Calculated properties

crystal; space group; case; method; remark; result
an O vacancy near the interface of amorphous SiO2 on amorphous InGaZnO4 (model 2); -; 6.4 Å into the amorphous InGaZnO4 from interface 2, total charge 0, reaction: the O vacancy + H2 → 2 H on its cations; HSE06 + transition-state theory with a kT/h prefactor; "one path at one site in one model; an end point may not be fully relaxed; more than one step, with one saddle converged; not checked against measurements"; "base-10 logarithm of the reverse rate constant (s⁻¹) including zero-point energy at 125 °C 0.8; base-10 logarithm of the reverse rate constant (s⁻¹) including zero-point energy at 400 °C 6.0"
the reaction CH3CH2OH* → CH3CH2O* + H* on Ru(0001) precovered with 1.9 (EtCp) per nm²; -; 1.59 nm² cell; harmonic transition-state theory on RPBE//rev-vdW-DF2; -; base-10 logarithm of the per-site reverse rate constant in s⁻¹ at 300 °C and unit coverages 2.5
Al(MeCp)I adsorbed on Al/Sc-terminated Al3Sc(111); -; -; r²SCAN+rVV10//rev-vdW-DF2; "the same calculation in rev-vdW-DF2 missed its lab check; an adsorbate has partly split"; reaction energy to form it from solid aluminum and gaseous CH4, HI and H2 4.41 eV
Ru_Ta defect 1.2 Å beneath the Si-terminated (10-12) surface of TaSi2; -; -; r²SCAN+rVV10 on rescaled rev-vdW-DF2 geometries; the same calculation in rev-vdW-DF2 missed its lab check on pure metals; "substitutional formation energy E_form (Ru supplied by solid ruthenium, Ta removed to solid tantalum) 0.11 eV; impurity segregation energy, E(this site) − E(same site type 4.2 Å deep) -0.64 eV"
atomic Ti adsorbed on Si-terminated C49-TiSi2(021) (axes a < c < b); -; -; optB88-vdW//rev-vdW-DF2; the same calculation in rev-vdW-DF2 missed its lab check; formation energy relative to Ti(s) -0.43 eV
CH3CH(C)NCHCNC(CH2)CH2* on Ni(111); -; -; rev-vdW-DF2; -; "shortest C–Ni bond length between adsorbate and surface 1.83 Å; shortest N–Ni bond length between adsorbate and surface 1.91 Å; longest intra-adsorbate C-C bond length 1.53 Å; maximum C-N bond length within the adsorbate 1.49 Å"
ZrAuGa; No. 187; geometry optimized at the r²SCAN level; r²SCAN + SOC; -; "areal ballistic conductance for transport normal to the (0001) plane 0.184 ×10¹⁵ S/m²; areal ballistic conductance for transport normal to the (10-10) plane 0.168 ×10¹⁵ S/m²; areal ballistic conductance for transport normal to the (11-20) plane 0.171 ×10¹⁵ S/m²; areal ballistic conductance for transport normal to the (10-11) plane 0.180 ×10¹⁵ S/m²"
gas-phase reaction MnCp2 + NH3 → MnCp(NH2) + CpH; -; -; transition-state theory on CCSD(T)//PBE0-D3(BJ); "not checked against measurements; the saddle lies below the separated products; a ground state's spin is unsure; the barrier from the reactants' complex may be much higher"; "log10(k′/s⁻¹), with k′ the pseudo-first-order rate constant at 100 Pa co-reactant and 200 °C -6.4; log10(k′/s⁻¹), with k′ the pseudo-first-order rate constant at 100 Pa co-reactant and 300 °C -4.9; log10(k′/s⁻¹), with k′ the pseudo-first-order rate constant at 100 Pa co-reactant and 400 °C -3.9"